[r²SCAN+rVV10] Lu-doped layered hexagonal Ga₀.₇₅Sc₀.₂₅N (2.08% of cation sites, layers held flat), no applied stress, one SQS realization with cell contents Ga₃₅Sc₁₂LuN₄₈: effective coordination number of gallium = 3.9, mean bond length around Ga = 1.989 angstrom, effective coordination number of scandium = 4.6, mean bond length around Sc = 2.120 angstrom, effective coordination number of lutetium = 4.7, mean bond length around Lu = 2.180 angstrom
[r²SCAN+rVV10] wz-GaN with a cation-site In concentration of 16.7%, no applied stress, one SQS realization with cell contents Ga₄₀In₈N₄₈: effective coordination number of gallium = 4.0, mean bond length around Ga = 1.953 angstrom, effective coordination number of indium = 4.0, mean bond length around In = 2.120 angstrom, effective coordination number of nitrogen = 3.9, mean bond length around N = 1.970 angstrom
[r²SCAN+rVV10] cation-vacancy-compensated O-doped zinc blende GaN (O on 12.5% of anion sites, vacancies on 4.17% of cation sites), no applied stress or strain, modeled with a Ga₄₆N₄₂O₆ cell: effective coordination number of gallium = 4.0, mean bond length around Ga = 1.934 angstrom, effective coordination number of nitrogen = 3.9, mean bond length around N = 1.938 angstrom, effective coordination number of oxygen = 3.0, mean bond length around O = 1.898 angstrom
[r²SCAN+rVV10] wz-GaN with a cation-site La concentration of 33.3%, (0001) layer biaxially strained by -1%, one Ga₃₂La₁₆N₄₈ quasirandom cell, no configurational averaging: effective coordination number of gallium = 3.9, mean bond length around Ga = 1.975 angstrom, effective coordination number of lanthanum = 4.0, mean bond length around La = 2.373 angstrom, effective coordination number of nitrogen = 3.1, mean bond length around N = 2.012 angstrom
[r²SCAN+rVV10] layered hexagonal (held flat) GaN with Be on 4.17% of the cation sites and O on 4.17% of the anion sites, stress-free, one quasi-random Ga46Be2N46O2 cell: effective coordination number of gallium = 3.5, mean bond length around Ga = 1.929 angstrom, effective coordination number of beryllium = 3.0, mean bond length around Be = 1.711 angstrom, effective coordination number of nitrogen = 3.4, mean bond length around N = 1.917 angstrom
[r²SCAN+rVV10] tetragonal (P42/nmc) Hf₀.₅Zr₀.₅O₂ co-doped with La on 3.12% and Ga on 3.12% of the cation sites, with compensating vacancies on 1.56% of the O sites, no applied stress, one SQS realization with cell contents Hf₁₅Zr₁₅LaGaO₆₃: effective coordination number of gallium = 4.0, mean bond length around Ga = 1.879 angstrom, effective coordination number of oxygen = 3.3, mean bond length around O = 2.136 angstrom
[r²SCAN+rVV10] layered hexagonal (held flat) GaN with Sc on 16.7% of the cation sites, with the dopants confined to every second basal plane, stress-free, Ga40Sc8N48 cell: effective coordination number of gallium = 3.9, mean bond length around Ga = 1.980 angstrom, effective coordination number of scandium = 4.5, mean bond length around Sc = 2.095 angstrom, effective coordination number of nitrogen = 3.9, mean bond length around N = 1.997 angstrom
[r²SCAN+rVV10] vacancy-compensated Ga-doped Pca2₁ Hf₀.₅Zr₀.₅O₂, Ga on 6.25% of cation sites and vacancies on 1.56% of O sites, (001) layer biaxially strained by +2%, one Hf₁₅Zr₁₅Ga₂O₆₃ quasirandom cell, no configurational averaging: effective coordination number of gallium = 4.6, mean bond length around Ga = 1.951 angstrom, effective coordination number of hafnium = 6.4, mean bond length around Hf = 2.134 angstrom, effective coordination number of zirconium = 6.4, mean bond length around Zr = 2.144 angstrom